r2SCAN with half a core hole run on low-density a-InGaZnO4 (ρ = 5.53 g/cm³), hydroxyl's O at interstitial H (charge +1) (remark: such values missed their lab check; a learned potential made the glass; some sites aren't minima in HSE06; some sites include a lasting rearrangement of the glass) finished: change in centroid energy of an atom's O K-edge absorption on introducing the defect, average of 16 sites = 1.32 eV, O K-edge absorption centroid shift relative to the same atom without the defect, minimum over 16 sites = 0.97 eV, ΔE_centroid (O K-edge XAS, same atom with defect minus without, max over 16 sites) = 1.72 eV, 1σ width of the distribution of O K-edge absorption centroid shifts over 16 sites = 0.24 eV